First-principles data

Calculations on the (11-20) surface of CoNi2Si6 (P-3m1) (5.7 Å film) with GGA-PBE yield a surface formation energy of 1.5 J m⁻².
Calculations on Al<sub>2</sub>ZrO<sub>5</sub> (Cmcm, #63) with rigid-ion Morse (force field) yield a G<sub>Hill</sub> of 76.13 GPa, a modulus of elasticity (Hill average) of 202.7 GPa, an ω<sub>max</sub>(Γ) of the simulation cell of 1025 1/cm, a Poisson's ratio (Voigt–Reuss–Hill average) of 0.331, a polycrystalline P-wave velocity of 8.509 km s⁻¹ and a speed of sound (shear waves, polycrystal) of 4.274 km s⁻¹.